r2SCAN predicts that ErAuSn intermetallic (P6₃mc) has a shear modulus of 47 GPa and a Young's modulus of 120 GPa.
PBEsol gives NaCaLa₄Pt₆As₆ (R-3) a shear modulus of 38 GPa and a Young's modulus of 102 GPa.